First-principles data

[transition-state theory on r2SCAN on r2SCAN+rVV10 geometries] densified amorphous SiO2, one Cl2 molecule (remark: not checked against measurements; the glass is a bond-switching model; for the intact gas, which may also react with the glass; uncertain by an order of magnitude or more; a real film may be far more permeable; in some cells a lower path may be missing): common logarithm of the infinite-dilution permeability in mol m⁻¹ s⁻¹ Pa⁻¹ at T = 25 °C (median of 5 supercells) = -81.6, common logarithm of the infinite-dilution permeability in mol m⁻¹ s⁻¹ Pa⁻¹ at T = 200 °C (median of 5 supercells) = -57.6, common logarithm of the infinite-dilution permeability in mol m⁻¹ s⁻¹ Pa⁻¹ at T = 400 °C (median of 5 supercells) = -45.4, common logarithm of the infinite-dilution permeability in mol m⁻¹ s⁻¹ Pa⁻¹ at T = 900 °C (median of 5 supercells) = -32.9
[r2SCAN] amorphous InGaZnO4, O atom (bonded to 1 Ga and 3 Zn; 3.75 Å from the defect) at an O vacancy holding one H (charge -1; as H on metal; the missing O was bonded to 1 In and 3 Zn; nearest metals In at 1.4 Å, Zn at 2.2 Å, Zn at 2.4 Å, Zn at 3.0 Å and In at 3.2 Å) (remark: such values missed their lab check; a learned potential made the glass; metals trap two of the electrons, and in HSE06 such forms are almost never as stable as charge +1; includes a lasting rearrangement of the glass; the sign means little, as η is near 1): ¹⁷O C_Q = 3.50 MHz, ηQ = 0.93